We ran r2SCAN on hexagonal LiV<sub>2</sub>B<sub>6</sub> in P6/mmm and found that its enthalpy of formation is -0.59 eV/atom.
We ran r2SCAN on monoclinic Sr<sub>2</sub>Rh<sub>2</sub>Sb in C2/c and found that its interband imaginary permittivity ε″ at 0.5 eV is 39, its interband imaginary permittivity ε″ at 0.75 eV is 33, its interband imaginary permittivity ε″ at 1 eV is 29, its interband imaginary permittivity ε″ at 1.25 eV is 25, its interband imaginary permittivity ε″ at 1.5 eV is 21 and its interband imaginary permittivity ε″ at 2 eV is 15.
When tetragonal PdPtCuSn in I-4m2 is calculated with r2SCAN, the unscreened Drude plasma energy is 6.79 eV, the smallest eigenvalue of the unscreened plasma frequency tensor is 5.77 eV, the ħω of the lowest plasmon is 14.64 eV, the negative of the ratio of the real to the imaginary part of the permittivity at 633 nm is 0.22, the opaque-surface solar absorptance α<sub>sol</sub> is 36 % and the VLT (10 nm film) is 35 %.
When trigonal Sc<sub>4</sub>CNS<sub>2</sub> in P-3m1 is calculated with r2SCAN, the electric field gradient V<sub>zz</sub> at C is 0.48 ×10²¹ V/m², the asymmetry parameter η of the C EFG tensor is 0.00, the electric field gradient V<sub>zz</sub> at N is -0.18 ×10²¹ V/m², the asymmetry parameter η of the N EFG tensor is 0.00, the magnitude of C<sub>Q</sub>(N) is 0.088 MHz and the frequency of the uppermost N NQR line is 0.066 MHz.